Calculated properties

Compound, System, Theory, Remark, Zn 2p XPS binding energy shift vs. the mean over Zn atoms in the defect-free film [eV]
InGaZnO4 (amorphous), "Zn atom (with a share of the trapped electrons; neighbours O at 1.97, 2.04 and 2.12 Å; nearest metal Ga at 2.42 Å; 1.68 Å from the defect) at an O vacancy (charge 0; the missing O was bonded to 1 In, 1 Ga and 1 Zn; nearest metals Zn at 1.7 Å, Ga at 1.7 Å, In at 2.5 Å, Ga at 2.6 Å and In at 2.9 Å)", r2SCAN ΔSCF, not checked against measurements; a learned potential made the glass; includes a lasting rearrangement of the glass, -0.27